DFT results

Formula; Space group; Case; Method; Remark; Result
cubic perovskite VSrO3; -; moments aligned ferromagnetically; HSEsol; -; theoretical E_gap 0.0 eV
Hf3GeO8; P-4m2; -; HSE06@PBE; -; theoretical minimum direct band gap 2.548 eV
Sn3SSeTe; Cm; at the lattice parameters of Ge3SSeTe; PBE; -; "mean distance to the closest neighbouring atom 2.780 angstrom; average Sn-site bond length (first coordination sphere) 2.896 angstrom"
ordered Hf0.5Ti0.5N; R3m; -; PBEsol; -; average volume per atom 13 Å³ per atom
ordered Ba0.5Sr0.5TiO3; P4/mmm; uniaxial [001] strain of +1.6%, laterally clamped; PBE; -; "E_strain 2.670 meV/atom; axial stress under uniaxial loading (tensile positive) 4.282 GPa"
Sc4AlN5; I4/mmm; -; SevenNet-l3i5 (machine-learned potential); -; B0 208 GPa
Zn2Ti3TaSi2; Cmcm; -; PET-MAD-S 1.6 (machine-learned potential); -; "Hill shear modulus 53.99 GPa; isotropic Young's modulus in the Voigt–Reuss–Hill (VRH) scheme 143.0 GPa; highest zone-center phonon frequency of the computed cell 377.5 cm-1; energy relative to the Fmm2 ordering -15.00 meV/atom"
VRbCl3; P63/mmc; -; r2SCAN; -; conduction-band effective mass 2.11 mₑ
AgCuHgI4; P222; +0.8% biaxial strain in the (100) plane; SevenNet-l3i5 (machine-learned potential); -; lowest optical phonon frequency at Γ (imaginary shown as negative) 27.26 cm-1
MnNa4Te2Cl2; I4/mmm; -; SevenNet-l3i5 (machine-learned potential); "not the ground state; without LO-TO splitting"; top zone-centre optical mode 256 cm-1
GaAgCl4; C2/m; -; PBE+D3(BJ); doubtful; directionally averaged hole effective mass (harmonic mean) 1.527 mₑ
ZrSSe; P2/m; -; PBE+D3(BJ); doubtful; average volume per atom 23 Å³ per atom